Computed values

Crystal	Case	Theory	Remark	F_net on the projectile [eV/Å]	Distance from the impinging particle to its closest carbon neighbor [angstrom]	Depth of the impinging particle referenced to the topmost atom of the host (positive downwards) [angstrom]	Instantaneous projectile kinetic energy [eV]
Si(111) carrying a monolayer of CH3, one on every top Si	one impact of a neutral 50 eV Ar atom, normal incidence, aimed 0.1 Å from the highest Si atom, on a line passing 0.96 Å from H 2.3 Å above the top and 0.99 Å from H 2.3 Å above the top, slab at 0 K, at the moment of greatest force on the projectile	r2SCAN molecular dynamics	one trajectory, not a mean	28.6	1.52	-3.26	32.10